Simulation summary

OH-terminated amorphous SiO2 (4.1 OH nm⁻²), etch step (*O)2Si(OH)2 + H2O(g) → (*O)Si(OH)3 + *OH (H2O breaking the Si-O back bond, with a neighbouring group of the surface as the proton's relay; once the site has reacted with 1 H2O), Si site with initial Si-O bond lengths of 1.62, 1.63, 1.63 and 1.64 Å, cleavage of the 1.64 Å bond, 1.45 nm² surface cell
functional: r2SCAN+rVV10
remark: one patch of a glass that a learned potential made; one site of one small amorphous model; the surface is metastable, as it has a lower form; charges from the smooth valence density
net charge of the gas-derived atoms from Bader analysis of the adsorbed product state: -0.10 e

β-Si3N4(0001) (NH2: 6.0 nm⁻², NH: 6.0 nm⁻²), etch step (*N)2(*NH)HfF + H2O(g) → (*N)2HfF(OH)···*NH2 (H2O adding across the Hf-N back bond (to *NH); Hf in place of the reacting Si atom; the site also has a dative bond to *NH), simulation box with 1.50 nm² in-plane area
functional: r2SCAN+rVV10
remark: charges from the smooth valence density
summed Bader partial charge of the atoms supplied by the gas (transition state): -0.08 e
net charge of the gas-derived atoms from Bader analysis of the adsorbed product state: -0.20 e